Simulation summary

MgCdZnSe$_3$ (P3m1), (11-20) surface, 6.2-Å-thick slab by TASK => ionisation energy 6.01 eV
InTiF$_5$ (Imm2), (010) surface, 13.4-Å-thick slab by r²SCAN => ionisation energy 6.76 eV
CsLiPbSe2 (C2/m), (100) surface, 7.6 Å film by PBEsol => ionisation energy 4.28 eV
Cs$_2$BaCd$_2$O$_4$ (C2/m), (010) surface, 7.9-Å-thick slab by PBEsol => ionisation energy 3.66 eV